Simulation summary

compound & system & method & remark & Voronoi atomic spin population ρ [electrons] \\
\hline
ferroelectric orthorhombic hafnium oxide & Mg–Sc complex (Mg$_{Hf}$–Sc$_{Hf}$), charge 0, spin 1/2, about C1 symmetry, nucleus: Hf with 7 O at 2.05 to 2.21 Å, 2.16 Å from the atom with the most spin & DD-PBE0 on HSE06 geometries & a lower, rearranged state exists; the electron may be partly the host's own & -0.015 \\